Calculated properties

| Compound | Symmetry | Case | Functional | Calculated band gap [eV] |
|---|---|---|---|---|
| ordered Ga0.5Al1.5BN3 | P3m1, trigonal | at 10 GPa | PBE0 | 5.84 |